Calculated properties

* gaseous [ZnCl(OEt)]2: PBE0-D3(BJ) dipole moment 0.03 D, energy of the highest occupied molecular orbital -8.18 eV, calculated E_gap (HOMO-LUMO) 6.95 eV, ZPE correction to the electronic energy 378.7 kJ mol⁻¹, S° at T = 298 K 536 J/(mol K), harmonic vibrational frequency of the most intense IR band 1106 cm⁻¹
* gaseous AlCp: PBE0-D3(BJ) electric dipole moment 1.09 D, HOMO level -6.00 eV, calculated ΔE_HOMO-LUMO 5.73 eV, zero-point correction 220.6 kJ mol⁻¹, standard-state entropy at 298 K 290 J/(mol K)
* gaseous SiCl4(NH2Me): PBE0-D3(BJ) dipole moment 6.25 D, energy of the highest occupied molecular orbital -8.17 eV, calculated E_gap (HOMO-LUMO) 7.32 eV, ZPE correction to the electronic energy 199.7 kJ mol⁻¹, S° at T = 298 K 416 J/(mol K), harmonic vibrational frequency of the most intense IR band 494 cm⁻¹
* gaseous SiH2(NEt2), name: (diethylamido)dihydridosilicon: ωB97M-V without VV10//ωB97X-D3(BJ) dipole moment 1.79 D
* single gas-phase pair of neutral Zn and La atoms, lowest state found, a positive value means La is the positive end of the dipole: scalar-relativistic r2SCAN electric dipole moment μ(r = 2.2 Å) 2.07 D, electric dipole moment μ(r = 2.4 Å) 1.50 D, electric dipole moment μ(r = 2.6 Å) 1.21 D
* gaseous SiF2Cl2: PBE0-D3(BJ) dipole moment 0.69 D, energy of the highest occupied molecular orbital -9.94 eV, calculated E_gap (HOMO-LUMO) 9.39 eV, ZPE correction to the electronic energy 26.0 kJ mol⁻¹, S° at T = 298 K 323 J/(mol K), harmonic vibrational frequency of the most intense IR band 659 cm⁻¹
* gaseous C12H26Br2GeN2 (SMILES CC1C(C)[N](C(C)(C)C)[Ge]([Br])([Br])[N]1C(C)(C)C), from the crystal with space group P21/c, 4 formula units per primitive cell, hypothetical packing copied from the Si analogue, an ordered model of a disordered crystal: rev-vdW-DF2 dipole moment 3.24 D, mean distance between bonded germanium and bromine atoms 2.350 Å, mean distance between bonded germanium and nitrogen atoms 1.818 Å
* gaseous TiHF3: ωB97X-D3(BJ) dipole moment 0.28 D
* single gas-phase pair of neutral P and Zn atoms, lowest state found, a positive value means Zn is the positive end of the dipole: scalar-relativistic r2SCAN electric dipole moment μ(r = 1.1 Å) 0.71 D, electric dipole moment μ(r = 1.2 Å) 1.10 D, electric dipole moment μ(r = 1.3 Å) 1.49 D, electric dipole moment μ(r = 1.4 Å) 1.88 D, electric dipole moment μ(r = 1.5 Å) 2.24 D, electric dipole moment μ(r = 1.6 Å) 2.56 D
* gaseous Ta(CH3)Br4: ωB97X-D3(BJ) dipole moment 1.23 D
* gaseous MgCl(OEt): PBE0-D3(BJ) dipole moment 1.69 D, energy of the highest occupied molecular orbital -7.37 eV, calculated E_gap (HOMO-LUMO) 5.95 eV, ZPE correction to the electronic energy 186.8 kJ mol⁻¹, S° at T = 298 K 354 J/(mol K), harmonic vibrational frequency of the most intense IR band 1276 cm⁻¹
* single gas-phase pair of neutral O and Cr atoms, lowest state found, a positive value means Cr is the positive end of the dipole: scalar-relativistic r2SCAN electric dipole moment μ(r = 0.125 Å) -0.86 D, electric dipole moment μ(r = 0.15 Å) -0.76 D, electric dipole moment μ(r = 0.2 Å) -2.30 D, electric dipole moment μ(r = 0.25 Å) -0.60 D, electric dipole moment μ(r = 0.3 Å) 0.08 D, electric dipole moment μ(r = 0.35 Å) 0.12 D